formula & space group & case & method & remark & result \\
\hline
ErMnO3 & Pnma & at 300 K & r2SCAN+U & - & lattice component of thermal conductivity (κ_l) 5.1 W/m-K; κ_lat without phonon-isotope scattering 5.1 W/m-K; κ_ph with boundary scattering for 100 nm grains 3.7 W/m-K; lattice thermal diffusivity 1.7 mm²/s; isochoric heat capacity per unit volume 2.93 MJ/(m³ K); heat-capacity-weighted anharmonic phonon linewidth as a percentage of frequency 2.0 \\
BiGaO6Se & P-31c, no. 163 & T = 300 K & r2SCAN & - & lattice component of thermal conductivity (κ_l) 5.0 W/m-K; κ_lat without phonon-isotope scattering 5.0 W/m-K; κ_ph with boundary scattering for 100 nm grains 3.8 W/m-K; lattice thermal diffusivity 2.0 mm²/s; isochoric heat capacity per unit volume 2.57 MJ/(m³ K); heat-capacity-weighted anharmonic phonon linewidth as a percentage of frequency 1.8 \\
NaLa2IrO6 & P21/c & - & r2SCAN & - & root-mean-square displacement of Na along one axis at 298 K 0.088 angstrom; root-mean-square displacement of La along one axis at 298 K 0.081 angstrom; root-mean-square displacement of Ir along one axis at 298 K 0.061 angstrom; root-mean-square displacement of O along one axis at 298 K 0.092 angstrom \\
GeIn2Se4 & C2/m, no. 12 & electrons & HSE06+SOC & - & Seebeck coefficient S at T = 900 K and doping concentration 1e+18 cm⁻³ -111 uV/K; Seebeck coefficient S at T = 900 K and doping concentration 1e+19 cm⁻³ -340 uV/K; Seebeck coefficient S at T = 900 K and doping concentration 1e+20 cm⁻³ -226 uV/K; Seebeck coefficient S at T = 900 K and doping concentration 1e+21 cm⁻³ -78 uV/K \\
AgBi4F13 & I-4, no. 82 & holes & r2SCAN+SOC & The holes are so heavy that they may hop rather than move in bands, which the calculation assumes & Seebeck coefficient S at T = 600 K and doping concentration 1e+18 cm⁻³ 811 uV/K; Seebeck coefficient S at T = 600 K and doping concentration 1e+19 cm⁻³ 612 uV/K; Seebeck coefficient S at T = 600 K and doping concentration 1e+20 cm⁻³ 414 uV/K; Seebeck coefficient S at T = 600 K and doping concentration 1e+21 cm⁻³ 210 uV/K \\
O6V2Zn & P-1, no. 2 & - & r2SCAN & - & first moment of the normalized zinc partial phonon density of states 170 cm⁻¹; first moment of the normalized vanadium partial phonon density of states 376 cm⁻¹; first moment of the normalized oxygen partial phonon density of states 448 cm⁻¹ \\
La2O2S3Sn & Pnma, no. 62 & - & r2SCAN & - & first moment of the normalized lanthanum partial phonon density of states 130 cm⁻¹; first moment of the normalized tin partial phonon density of states 146 cm⁻¹; first moment of the normalized oxygen partial phonon density of states 356 cm⁻¹; first moment of the normalized sulfur partial phonon density of states 222 cm⁻¹ \\
LuO3Y & C2, no. 5 & - & r2SCAN & - & static k value 13 \\
FPtTe2 & C2/m, no. 12 & - & r2SCAN and r2SCAN+rVV10 & - & optical dielectric constant 17.3; lattice contribution to the static dielectric constant 6.54; refractive index n 4.15; birefringence δ 2.128; sub-gap reflectivity R 0.375; clamped-ion polarisability 18.2 Å³ per formula unit \\
BaSSe2 & P-42_1m, no. 113 & - & r2SCAN+rVV10 & - & first moment of the normalized barium partial phonon density of states 80 cm⁻¹; first moment of the normalized selenium partial phonon density of states 126 cm⁻¹; first moment of the normalized sulfur partial phonon density of states 232 cm⁻¹ \\
cobaltite (AsCoS) & - & - & r2SCAN & - & elastic stiffness C11 344 GPa; elastic stiffness C12 41.3 GPa; elastic stiffness C13 44.3 GPa; elastic stiffness C22 349 GPa; elastic stiffness C23 41.0 GPa; elastic stiffness C33 344 GPa \\
BaNiN3 & C2/m & - & r2SCAN+SOC & The undoped crystal's own electrons and holes change the coefficient by 10 μV/K or more up to 10¹⁹ per cm³ at 600 K and up to 10²⁰ at 900 K, and the second set's often at heavier doping and lower temperature too. Those values, of which some even have their sign reversed, hang on the gap, and on giving electrons and holes the same relaxation time. r2SCAN usually makes a gap too narrow. HSE06 gives these bands a gap of 1.66 eV; The holes are so heavy that they may hop rather than move in bands, which the calculation assumes & lowest principal conductivity over scattering time at 300 K without doping 2.2e-05 ×10¹⁸ per Ω m s; lowest principal conductivity over scattering time at 600 K without doping 0.011 ×10¹⁸ per Ω m s; lowest principal conductivity over scattering time at 900 K without doping 0.092 ×10¹⁸ per Ω m s \\
HgLiO4P & P-42_1m, no. 113 & electrons & r2SCAN+SOC & - & largest ratio of power factor to scattering time at 300 K 2.9 ×10¹⁰ W/(m K² s); largest ratio of power factor to scattering time at 600 K 8.0 ×10¹⁰ W/(m K² s); largest ratio of power factor to scattering time at 900 K 14 ×10¹⁰ W/(m K² s) \\
CsAgCl2 & P4/nmm & - & r2SCAN+rVV10 & without LO-TO splitting & highest-frequency Γ mode without LO–TO splitting 231 cm⁻¹ \\
La4O4S2Se & Amm2, no. 38 & - & r2SCAN & - & largest component of the Pockels tensor 2.48 pm/V; maximum electro-optic figure of merit n³r 46.0 pm/V; maximum n³r/ε with ε along the applied field 3.66 pm/V \\
ordered CdTe0.875Se0.125 & F-43m, no. 216 & - & r2SCAN and r2SCAN+rVV10 & - & highest polar LO phonon frequency 174 cm⁻¹ \\
FHOZn & Pnma, no. 62 & T = 300 K & r2SCAN & - & phononic part of the thermal conductivity for heat flow along the crystallographic a axis 3.7 W/m-K; κ_lat (b axis) 5.4 W/m-K; c-axis phonon thermal conductivity k_ph 3.1 W/m-K \\
Ga4GeSb2Te & I-42m, no. 121 & - & r2SCAN+SOC & The undoped crystal's own electrons and holes change the coefficient by 10 μV/K or more up to 10¹⁸ per cm³ at 600 K and up to 10¹⁹ at 900 K, and the second set's often at heavier doping and lower temperature too. Those values, of which some even have their sign reversed, hang on the gap, and on giving electrons and holes the same relaxation time. r2SCAN usually makes a gap too narrow. HSE06 gives these bands a gap of 0.74 eV & undoped electrical conductivity over relaxation time along the a axis at 300 K 0.00058 ×10¹⁸ per Ω m s; undoped electrical conductivity over relaxation time along the a axis at 600 K 0.083 ×10¹⁸ per Ω m s; undoped electrical conductivity over relaxation time along the a axis at 900 K 0.59 ×10¹⁸ per Ω m s; intrinsic σ/τ along c at 300 K 0.00052 ×10¹⁸ per Ω m s; intrinsic σ/τ along c at 600 K 0.074 ×10¹⁸ per Ω m s; intrinsic σ/τ along c at 900 K 0.51 ×10¹⁸ per Ω m s \\
fcc H3Sc & - & electrons & r2SCAN+SOC & The undoped crystal's own electrons and holes change the coefficient by 10 μV/K or more up to 10²¹ per cm³ at 300 K, up to 10²¹ at 600 K and up to 10²¹ at 900 K, and the second set's often at heavier doping and lower temperature too. Those values hang on the overlap, and on giving electrons and holes the same relaxation time. r2SCAN can close a real gap. HSE06 gives these bands no gap & largest ratio of power factor to scattering time at 300 K 1.5 ×10¹⁰ W/(m K² s); largest ratio of power factor to scattering time at 600 K 4.9 ×10¹⁰ W/(m K² s); largest ratio of power factor to scattering time at 900 K 7.2 ×10¹⁰ W/(m K² s) \\
Ca2MoO5 & C2, no. 5 & - & r2SCAN & - & first moment of the normalized calcium partial phonon density of states 227 cm⁻¹; first moment of the normalized molybdenum partial phonon density of states 278 cm⁻¹; first moment of the normalized oxygen partial phonon density of states 426 cm⁻¹ \\
InLuO3 & P6_3cm, no. 185 & T = 300 K & r2SCAN & - & lattice component of thermal conductivity (κ_l) 9.4 W/m-K; κ_lat without phonon-isotope scattering 9.4 W/m-K; κ_ph with boundary scattering for 100 nm grains 4.8 W/m-K; lattice thermal diffusivity 3.8 mm²/s; isochoric heat capacity per unit volume 2.46 MJ/(m³ K); heat-capacity-weighted anharmonic phonon linewidth as a percentage of frequency 2.1 \\
CuEr2O14S2Te2 & P-1, no. 2 & - & r2SCAN & - & root mean square displacement (RMSD) of O along the crystallographic a axis at 298 K 0.103 angstrom; RMS atomic displacement (O, b axis, 298 K) 0.103 angstrom; u_rms,∥c(O, 298 K) 0.102 angstrom \\
bartelkeite (PbFeGe3O7(OH)2·H2O) & - & - & r2SCAN+U & - & average self-force constant of Pb 81 N/m; average self-force constant of Fe 170 N/m; average self-force constant of Ge 524 N/m; average self-force constant of O 315 N/m; average self-force constant of H 257 N/m \\
PdHfF6 & Fm-3m & - & r2SCAN & - & ΔE_hull 44 meV atom⁻¹; E_coh per atom 5.00 eV atom⁻¹; ρ_calc 4.59 g/cc; formation energy with SOC -3.032 eV atom⁻¹ \\